First-principles data

[G0W0@r2SCAN] Ag2HgSnTe3S [Cm]: complexity factor of the electrons by G0W0 = 0.8, electron mass by G0W0, in the lightest direction = 0.10 mₑ, electron mass by G0W0, in the heaviest direction = 0.12 mₑ, assured complexity factor of the electrons by G0W0 = 0.8, assured density-of-states mass of the electrons by G0W0 = 0.10 mₑ
[r²SCAN] KZnPO4 [Pna2_1]: net moment = 0.00 μB/atom